Simulation summary

When the gas-phase dissociation SiCl3Br → SiCl2Br + Cl is calculated with PBE0-D3(BJ)//ωB97X-D3(BJ) (remark: not checked against measurements), the D_0 is 4.49 eV. When an In atom (bonded to 5 O at 2.05 to 2.24 Å) in amorphous mixed oxide of indium, gallium and zinc in the atomic proportions 1:1:4 (defect-free, melt-quenched sample 1) is calculated with LAK on r2SCAN geometries (remark: such values missed their lab check, which had only other elements; a learned potential made the glass), the indium-115 quadrupolar coupling C_Q is 322 MHz.